{"compound": "Ag1 O8 S2 Y1", "space_group": "C2/m", "method": "DFT-r2SCAN", "median energy of optical excitations [eV]": 11.65}
{"compound": "C14H8Se2", "space_group": "P21/c", "system": "under biaxial strain of +2% in the (100) plane, other dimensions fixed", "method": "B3PW91", "calculated E_gap [eV]": 3.62}